Calculated properties

r2SCANh run on monoclinic ordered K0.5Na0.5NO3 [Cc, monoclinic] finished: magnetic moment = 0.00 Bohr magnetons per atom
r2SCAN+rVV10 run on cubic Cs2ScInF6 [Fm-3m, cubic] finished: magnetic moment = 0.00 Bohr magnetons per atom
r2SCAN+U run on cubic BaCl2 (barium chloride) [Fm-3m, cubic] finished: magnetic moment = 0.00 Bohr magnetons per atom
r2SCAN run on orthorhombic CaBe2AsP [Pnma, orthorhombic] finished: magnetic moment = 0.00 Bohr magnetons per atom
HSE06 run on orthorhombic Zn3As2 (zinc arsenide) [Aea2, orthorhombic] finished: magnetic moment = 0.00 Bohr magnetons per atom
r2SCAN run on Mn3Fe3GeP2 [P-6] finished: magnetic moment = 1.51 Bohr magnetons per atom
r2SCAN+U run on beta-cobalt sulfate finished: magnetic moment = 0.00 Bohr magnetons per atom
r2SCANh run on AgTaO3 [P4/mbm] finished: magnetic moment = 0.00 Bohr magnetons per atom
r2SCAN+U+rVV10 run on monoclinic CrVTeBr3 [Pm, monoclinic] (remark: the magnetic order is undecided) finished: magnetic moment = 1.00 Bohr magnetons per atom
r2SCAN+rVV10 run on rhombohedral Mn3TiO6 [R3, rhombohedral] finished: magnetic moment = 0.00 Bohr magnetons per atom
r2SCAN+rVV10 run on trigonal GaZrTe [P-3m1, trigonal] finished: magnetic moment = 0.00 Bohr magnetons per atom
r2SCAN run on orthorhombic Ba3Mo2O5N2 [Imm2, orthorhombic] finished: magnetic moment = 0.00 Bohr magnetons per atom
r2SCAN+rVV10 run on CsRbSe [R-3m] finished: magnetic moment = 0.00 Bohr magnetons per atom
r2SCAN+rVV10 run on monoclinic TaSCl3 [Pc, monoclinic] finished: magnetic moment = 0.00 Bohr magnetons per atom
PBE run on β′-YMg7 finished: magnetic moment = 0.00 Bohr magnetons per atom
r2SCAN+rVV10 run on orthorhombic CrSCl (chromium sulfide chloride) [Pmmn, orthorhombic] (remark: the magnetic order is undecided) finished: magnetic moment = 1.00 Bohr magnetons per atom
PBE run on tetragonal BaPbTi2O6 [I4mm, tetragonal] finished: magnetic moment = 0.00 Bohr magnetons per atom
PBE run on hexagonal LaAgPb [P6_3mc, hexagonal] finished: magnetic moment = 0.00 Bohr magnetons per atom
r2SCAN run on tetragonal CoNiPd2 [I4/mmm, tetragonal] finished: magnetic moment = 0.88 Bohr magnetons per atom
HSE06 run on half-Heusler TiPdSn finished: magnetic moment = 0.00 Bohr magnetons per atom
r2SCAN run on tetragonal Mn3Ni8Cu2Ga3 [P4/mmm, tetragonal] finished: magnetic moment = 0.90 Bohr magnetons per atom
r2SCAN+U run on monoclinic Mn2FeF6 [C2/m, monoclinic] (remark: the magnetic order is undecided) finished: magnetic moment = 0.00 Bohr magnetons per atom
HSEsol run on Ba3Bi2Si3O12 [P-1] finished: magnetic moment = 0.00 Bohr magnetons per atom
r2SCAN run on orthorhombic TaReSi [Ima2, orthorhombic] finished: magnetic moment = 0.00 Bohr magnetons per atom
PBE run on CaMg2Sb2 [P-3m1] finished: magnetic moment = 0.00 Bohr magnetons per atom
r2SCAN run on orthorhombic TaV2AsO8 [Imm2, orthorhombic] finished: magnetic moment = 0.00 Bohr magnetons per atom
r2SCAN run on orthorhombic TlCuSe [Cmcm, orthorhombic] finished: magnetic moment = 0.00 Bohr magnetons per atom
HSE06 run on LuHf4O3 [R-3m] finished: magnetic moment = 0.00 Bohr magnetons per atom
r2SCAN run on orthorhombic Tl2SnS3 [Pnma, orthorhombic] finished: magnetic moment = 0.00 Bohr magnetons per atom
r2SCAN run on tetragonal TlCu2InS4 [I-4, tetragonal] finished: magnetic moment = 0.00 Bohr magnetons per atom
r2SCAN run on orthorhombic Cs2SiP2 [Ibam, orthorhombic] finished: magnetic moment = 0.00 Bohr magnetons per atom
PBE run on LiCaP [Pnma] finished: magnetic moment = 0.00 Bohr magnetons per atom